First-principles data

amorphous InGaZnO4 of low density (5.53 g/cm³), O atom (bonded to 1 Ga and 3 Zn; 3.49 Å from the defect) at an O vacancy holding one H (charge -1; as H on metal; the missing O was bonded to 1 In, 1 Ga and 1 Zn; nearest metals Zn at 1.8 Å, In at 2.4 Å, Ga at 2.8 Å, In at 2.9 Å and Zn at 3.0 Å)
functional: DFT (r2SCAN)
remark: such values missed their lab check; a learned potential made the glass; metals trap two of the electrons, and in HSE06 such forms are almost never as stable as charge +1; includes a lasting rearrangement of the glass
quadrupole coupling C_Q of ¹⁷O: 2.02 MHz
field-gradient asymmetry η: 0.10